Q: What does PW91 give for tetragonal Rb (I4/mmm) (remark: doubtful: it includes the strain energy of another functional's geometry)?
A: The structural energy difference ΔE relative to the bcc phase is 0.07 meV per atom.